Within MACE-MPA-0 (machine-learned potential), SnGeBi4Te8 (C2/m) (-2.25% biaxial strain in the (001) plane, other dimensions held) is found to have a strain energy Es of 9.261 meV atom⁻¹ and an average in-plane stress (σxx + σyy)/2 (tensile > 0) of -2.141 GPa.

Ni8GeSi7 (Cm, #8) (+1.6% biaxial strain in (001), no Poisson relaxation) was studied in GGA-PBEsol (remark: doubtful), where its strain energy Es equals 7.277 meV atom⁻¹.

Within PET-MAD-S 1.6 (machine-learned potential), AlSc3N4 (P21/m, #11) (-3.6% biaxial strain in (001), no Poisson relaxation) is found to have a strain energy Es of 50.77 meV atom⁻¹ and an average in-plane stress (σxx + σyy)/2 (tensile > 0) of -23.23 GPa.

Within CHGNet 0.3.0 (machine-learned potential), PbSnO3 (Amm2, #38) (-3.6% biaxial strain in (001), no Poisson relaxation) is found to have a strain energy Es of 36.33 meV atom⁻¹ and an average in-plane stress (σxx + σyy)/2 (tensile > 0) of -12.74 GPa.

cubic SrTiO3 (Pm-3m) (+4.5% biaxial strain in the (001) plane, other dimensions held) was studied in PET-OMat-S (machine-learned potential), where its strain energy Es equals 54.54 meV atom⁻¹ and its average in-plane stress (σxx + σyy)/2 (tensile > 0) equals 14.02 GPa.

Within GGA-PBE, YSiGeNbS8 (I-4m2, #119) (-1% equibiaxial strain in (001)) is found to have a strain energy Es of 1.719 meV atom⁻¹ and an average in-plane stress (σxx + σyy)/2 (tensile > 0) of -1.260 GPa.

Within SevenNet-0 (machine-learned potential), IrMo (R-3m, #166) (+3% equibiaxial strain in (0001)) is found to have a strain energy Es of 34.22 meV atom⁻¹ and an average in-plane stress (σxx + σyy)/2 (tensile > 0) of 11.63 GPa.

A 2D slab of MoSe2 (biaxial in-plane strain ε = +0.5%) was studied in GGA-PBE, where its strain energy Es equals 0.542 meV atom⁻¹ and its average in-plane stress (tensile positive) equals 0.662 N/m.

MoNbHf2N4 (P3m1, #156) (+1.6% equibiaxial strain in (0001)) was studied in PET-OMat-S (machine-learned potential), where its strain energy Es equals 6.924 meV atom⁻¹ and its average in-plane stress (σxx + σyy)/2 (tensile > 0) equals 5.977 GPa.

Hf2ZrSe5Te (Cm) (-1.5% biaxial strain in the (100) plane) was studied in PBE+D3(BJ), where its strain energy Es equals 2.641 meV atom⁻¹ and its average in-plane stress (σxx + σyy)/2 (tensile > 0) equals -1.050 GPa.

Within PET-MAD-S 1.6 (machine-learned potential), Sn2CuAu (Imm2, #44) (+3% biaxial strain in (100), no Poisson relaxation) is found to have a strain energy Es of 19.56 meV atom⁻¹ and an average in-plane stress (σxx + σyy)/2 (tensile > 0) of 4.662 GPa.

Within GGA-PBE, NbInO4 (Cmmm, #65) (+2.4% equibiaxial strain in (010)) is found to have a strain energy Es of 22.59 meV atom⁻¹ and an average in-plane stress (σxx + σyy)/2 (tensile > 0) of 11.01 GPa.